Calculated properties

compound  symmetry  case  method  remark  density of states within about 0.2 eV of the Fermi level [states/eV per atom]
ordered InSbSe1.5Te1.5  Cm  sheet, 1 monolayer  PBE+D3(BJ)  doubtful  0.062
ordered W0.5Mo0.5B2  R3m  -  DFT (PBE)  -  0.306
C54 titanium disilicide  Fddd  -  PW91  -  0.360
Ti2Mo3  C2/m  (100) surface plane, t_film = 6.3 Å  DFT (PBE)  -  1.279
PtSb2 (platinum diantimonide)  P-3m1  (10-10) surface plane, t_film = 3.5 Å  optB88-vdW  -  1.032
Cu3Ti-type Cu3Sn  -  (100) surface plane, t_film = 6.3 Å  DFT-LDA  -  0.362
PbSnGeTe4  R3m  sheet, 2 layers  DFT-LDA  -  0.586
ordered TiGa0.5Al0.5  Pmmm  (110) surface plane, t_film = 4.6 Å  DFT (PBEsol)  -  1.639
Mo2Cr  I4/mmm  (110) surface plane, t_film = 4.3 Å  WC  doubtful  1.126
Th2Al  -  (101) film, about 11 Å thick  DFT (PBEsol)  -  1.281
Au2CuSn3  P-3m1  (10-10) surface plane, t_film = 11.1 Å  r2SCAN meta-GGA  -  0.430
HfSeTe  P3m1  sheet, 1 monolayer  rev-vdW-DF2  -  0.154